Computed values

[r2SCAN+U] orthorhombic Ba4FeNbO8 (Cmmm): bulk modulus = 110 GPa
[r2SCAN] tetragonal CoNi5 (P4/mmm): net moment = 0.9 μB/atom
[r2SCAN] monoclinic In2Ni2Th (C2/m): volume = 20 Å³/atom
[derived from r2SCAN and from the RPA on the volume (on r2SCAN's orbitals)] beta-AgVO3 (Cm): shrinkage by the RPA = -1.3 %